{"compound": "Al3Mg(11-21)", "space_group": "P3m1, trigonal", "method": "r²SCAN", "surface energy [J/m2]": 0.87}
{"compound": "HgMg2Te3(11-20)", "space_group": "P3m1, trigonal", "method": "r2SCAN+rVV10", "surface energy [J/m2]": 0.40}
{"compound": "ScW2C3", "space_group": "P63/mmc", "system": "(10-14) surface", "method": "r²SCAN", "surface energy [J/m2]": 2.85}
{"compound": "normal spinel magnesium orthostannate(100)", "method": "r²SCAN", "surface energy [J/m2]": 1.64}
{"compound": "Al7GeMgSc3(001)", "space_group": "Pmmm, orthorhombic", "method": "r²SCAN", "surface energy [J/m2]": 0.90}
{"compound": "Al5Ga4Ni(105)", "space_group": "P4/mmm, tetragonal", "system": "no spin", "method": "r²SCAN", "surface energy [J/m2]": 0.76}
{"compound": "α-Si4Zr5(111)", "method": "r²SCAN", "surface energy [J/m2]": 2.05}
{"compound": "BCdLiS3(11-1)", "space_group": "Cc, monoclinic", "method": "r2SCAN+rVV10", "surface energy [J/m2]": 0.58}